Calculated properties

- InB3Sb2As2 [Amm2]: PBEsol theoretical band gap 0.00 eV
- Mo2S3Te [Pm]: HISS+SOC theoretical band gap 1.29 eV
- TiTaInC [P-6m2], on the lattice of TiVInC: HSE06 theoretical band gap 0.00 eV
- L12 NbRh3, -2% biaxial strain in the (111) plane: r2SCAN theoretical band gap 0.00 eV
- In2GaAlSe4 [C2]: HSE06 theoretical band gap 1.90 eV
- ScIn3AlN5 [R3m]: HSE06 theoretical band gap 1.48 eV
- Mg2MoO5 [Cmcm]: PBEsol theoretical band gap 1.78 eV
- Rb2AuAgTe2 [C2/m], on the lattice of Rb2AuAgSe2: HSE06 theoretical band gap 1.81 eV
- InAl3P2As2 [P-4m2]: HSE06 theoretical band gap 2.04 eV
- CaPtBN [P4/nmm], on the lattice of CaNiBN: PBEsol theoretical band gap 0.00 eV
- ZnSnBi2 [I-42d], +1.5% uniaxial strain along [001]: PBEsol theoretical band gap 0.00 eV
- LaCuSnS3 [P2_1/m], +2% biaxial strain in the (001) plane: HSE06 theoretical band gap 2.00 eV
- PdRh2 [Immm]: HSE06 theoretical band gap 0.00 eV
- Zn4InGaO7 [P6_3/mmc], -3.6% biaxial strain in the (11-20) plane: HSE06 theoretical band gap 2.82 eV [experiment: Zn4InGaO7 (amorphous): optical gap = 2.85 eV (298 K, nominal target composition, film Zn content differs, Tauc plot)]
- silicon sesquioxide [P2_1/c]: ωB97X theoretical band gap 6.53 eV
- Cd2Zn5Te7 [R3m]: PBEsol theoretical band gap 0.85 eV